DFT results

We ran revTPSS on MnFeB (Fmmm, No. 69) and found that its maximum atomic magnetic moment μ_max is 1.87 μB, its magnetisation μ0M is 1.32 T, its absolute spin polarisation at the Fermi level is 22 % and its E(lowest non-FM order) − E(FM) is 11 meV per magnetic atom.